Q: What does ωB97X-D3(BJ) give for the first-order saddle point on the gas-phase protolysis pathway from GeH2F2 + HF to GeHF3 + H2 (singlet reaction channel)?
A: The H-H distance (forming bond) is 0.96 Å and the H-H Mayer bond order (forming bond) is 0.47.

Task: estimate the ωB97X-D3(BJ) result for the transition state of the gas-phase protolysis WHCp2F + HF → WCp2F2 + H2 (singlet path).
Answer: H-H distance (forming bond) 1.53 Å and H-H Mayer bond order (forming bond) 0.00

Q: What does ωB97X-D3(BJ) give for the gas-phase formation of RuH3F2 and HF from RuH2F3 and H2 by protonolysis?
A: The H-H distance (reacting bond in the second reactant) is 0.76 Å and the H-H Mayer bond order (reacting bond in the second reactant) is 1.00.